Simulation summary

r²SCAN with HSE06's shift gives 73.2HfO2·23.7SiO2·3.1La2O3 glass (remark: a learned potential made the glass) a calculated optical band gap Eg from the Tauc plot of 5.689 eV and a refractive index at a wavelength of 633 nm of 1.961.

r²SCAN with HSE06's shift predicts that P13Te65Se22 glass (remark: a learned potential made the glass; this method failed a lab check: Tauc gap, between like materials) has a calculated optical band gap Eg from the Tauc plot of 0.636 eV.

r²SCAN with HSE06's shift predicts that Si0.9Al0.1O0.482N0.979 glass (remark: a learned potential made the glass) has a calculated optical band gap Eg from the Tauc plot of 4.877 eV and a refractive index at a wavelength of 633 nm of 1.889.

r²SCAN with HSE06's shift predicts that 61.5SiO2·26.8SrO·11.7Na2O glass (remark: a learned potential made the glass) has a calculated optical band gap Eg from the Tauc plot of 5.834 eV and a refractive index at a wavelength of 633 nm of 1.562.